| crystal | case | method | remark | thermochemical threshold energy at 0 K [eV] |
|---|---|---|---|---|
| gas-phase dissociative electron attachment e⁻ + InMe(nPr) → InMe⁻ + nPr | - | r2SCAN-D4//ωB97X-D3(BJ) | not checked against measurements | 0.59 |
| Br⁻ production by DEA to gas-phase NH$_2$Br with NH$_2$ as the neutral fragment | - | PBE0-D3(BJ)//ωB97X-D3(BJ) | not checked against measurements | -1.13 |
| the gas-phase dissociative ionization e⁻ + Ru(EtCp)Et(CO)2 → Ru(EtCp)(CO)2 + C2H5⁺ + 2 e⁻ | - | PBE0-D3(BJ)//ωB97X-D3(BJ) | not checked against measurements | 10.27 |
| the gas-phase dissociative electron attachment e⁻ + Hf(NMe2)3(OiPr) → Hf(NMe2)3⁻ + OiPr | - | PBE0-D3(BJ)//ωB97X-D3(BJ) | not checked against measurements | 5.06 |
| dissociative electron ionisation of an isolated MoO$_2$H$_2$ molecule giving neutral Mo(O)H$_2$, O⁺ and 2 outgoing electrons | - | B2GP-PLYP-D3(BJ)//ωB97X-D3(BJ) | not checked against measurements | 20.46 |
| electron ionization of gaseous MgH with loss of a neutral hydrogen atom to leave Mg⁺ + 2e⁻ | - | r2SCAN-D4//ωB97X-D3(BJ) | not checked against measurements | 8.90 |
| electron-impact cracking of SnH(NH$_2$)$_3$ gas to SnH(NH$_2$)$_2$⁺ + NH$_2$ + 2e⁻ | - | B2GP-PLYP-D3(BJ)//ωB97X-D3(BJ) | not checked against measurements | 9.72 |
| electron-impact fragmentation of Ru(C$_2$H$_4$)(CO)$_2$ gas into the anion Ru(CO)$_2$⁻ and the cation C$_2$H$_4$⁺ | - | B2GP-PLYP-D3(BJ)//ωB97X-D3(BJ) | not checked against measurements | 10.55 |
| gas-phase dissociative ionization e⁻ + Si(OH)(OEt)3 → Si(OEt)3 + OH⁺ + 2 e⁻ | - | ωB97M-V//ωB97X-D3(BJ) | not checked against measurements | 18.92 |
| dissociative electron attachment to gas-phase SiF(NH$_2$) producing SiF⁻ and NH$_2$ | - | r2SCAN-D4//ωB97X-D3(BJ) | not checked against measurements | 3.44 |
| gas-phase ion-pair formation e⁻ + GaH2(SMe) → GaH2⁺ + SMe⁻ + e⁻ | - | CCSD(T)//ωB97X-D3(BJ) | not checked against measurements | 8.78 |
| electron-impact fragmentation of BCl$_3$(OH$_2$) gas into the anion BCl$_3$⁻ and the cation H$_2$O⁺ | - | r2SCAN-D4//ωB97X-D3(BJ) | not checked against measurements | 11.91 |
| gas-phase reaction e + Re(NH$_2$) → Re⁺ + NH$_2$ + 2e | - | CCSD(T)//ωB97X-D3(BJ) | not checked against measurements | 10.21 |
| ion-pair production in the gas phase (e + RuCl2Br2 → RuCl2Br⁺ + Br⁻ + e) | - | CCSD(T)//ωB97X-D3(BJ) | not checked against measurements; some of this molecule's thresholds have a large triples correction; a ground state's spin is unsure | 8.04 |
| gas-phase ion-pair formation e⁻ + n-C3F7I → CF2ICF2⁻ (as loosely held pieces) + CF3⁺ + e⁻ | parent molecule: heptafluoro-1-iodopropane | B2GP-PLYP-D3(BJ)//ωB97X-D3(BJ) | not checked against measurements | 9.73 |
| gas-phase dissociative ionization e⁻ + Rh(hfac)(CO)2 → Rh(hfac)(CO) + CO⁺ + 2 e⁻ | hfac: hexafluoroacetylacetonato | B2GP-PLYP-D3(BJ)//ωB97X-D3(BJ) | not checked against measurements | 16.48 |
| gas-phase dissociative electron attachment e⁻ + SnH(NMe2)2 → Sn(NMe2)2⁻ + H | - | B2GP-PLYP-D3(BJ)//ωB97X-D3(BJ) | not checked against measurements | 0.63 |
| the gas-phase dissociative ionization e⁻ + TaBr → Ta + Br⁺ + 2 e⁻ | - | B2GP-PLYP-D3(BJ)//ωB97X-D3(BJ) | not checked against measurements; includes a large, rough spin-orbit shift; a ground state's spin is unsure; spin-contaminated; an atom's spin-orbit lowering may be too small | 15.26 |
| gas-phase ion-pair formation e⁻ + AlH(NEtMe) → Al(NEtMe)⁺ + H⁻ + e⁻ | - | PBE0-D3(BJ)//ωB97X-D3(BJ) | not checked against measurements | 8.81 |
| gas-phase ion-pair formation e⁻ + MoO2Cl(NEtMe) → MoOCl(NEtMe)⁺ + O⁻ + e⁻ | - | r2SCAN-D4//ωB97X-D3(BJ) | not checked against measurements | 12.42 |
| the gas-phase dissociative ionization e⁻ + MoO2Br → MoO2 + Br⁺ + 2 e⁻ | - | PBE0-D3(BJ)//ωB97X-D3(BJ) | not checked against measurements | 15.67 |
| F⁻ production by DEA to gas-phase CF$_3$OCF$_3$ with CF$_3$OCF$_2$ as the neutral fragment | parent molecule: bis(trifluoromethyl) ether | CCSD(T)//ωB97X-D3(BJ) | not checked against measurements | 2.06 |
| e + SnCl$_2$(THF) → SnCl(THF) + Cl⁻ (dissociative attachment, gas phase) | thf: tetrahydrofuran | B2GP-PLYP-D3(BJ)//ωB97X-D3(BJ) | not checked against measurements | 0.61 |
| gas-phase dissociative ionization e⁻ + SiBr(OMe)3 → SiBr(OMe)2⁺ + OCH3 + 2 e⁻ | - | B2GP-PLYP-D3(BJ)//ωB97X-D3(BJ) | not checked against measurements | 11.72 |
| the gas-phase ion-pair formation e⁻ + SnMe3(OH) → SnMe3⁺ + OH⁻ + e⁻ | - | r2SCAN-D4//ωB97X-D3(BJ) | not checked against measurements | 8.72 |
| gas-phase dissociative electron attachment e⁻ + SeMe(SH) → Se(SH) + CH3⁻ | - | r2SCAN-D4//ωB97X-D3(BJ) | not checked against measurements | 2.27 |
| gas-phase ion-pair formation e⁻ + AlMe3(thf) → AlMe2(thf)⁺ + CH3⁻ + e⁻ | thf: tetrahydrofuran | ωB97M-V//ωB97X-D3(BJ) | not checked against measurements | 8.08 |
| the gas-phase dissociative electron attachment e⁻ + SO3 → SO2 + O⁻ | - | r2SCAN-D4//ωB97X-D3(BJ) | not checked against measurements | 2.24 |
| electron-induced heterolytic cleavage CH$_2$Cl → CH$_2$⁺ + Cl⁻ in the gas phase | - | r2SCAN-D4//ωB97X-D3(BJ) | not checked against measurements | 11.07 |
| gas-phase dissociative ionization e⁻ + SiMe2(iBu) → SiMe2⁺ + iBu + 2 e⁻ | - | CCSD(T)//ωB97X-D3(BJ) | not checked against measurements | 10.40 |
| gas-phase dissociative electron attachment e⁻ + Mo(NtBu)2(OH)2 → Mo(NtBu)(OH)2⁻ + NtBu | - | B2GP-PLYP-D3(BJ)//ωB97X-D3(BJ) | not checked against measurements | 4.21 |
| the gas-phase dissociative ionization e⁻ + Ge(vinyl)2 → Ge(vinyl)⁺ + C2H3 + 2 e⁻ | - | r2SCAN-D4//ωB97X-D3(BJ) | not checked against measurements | 9.96 |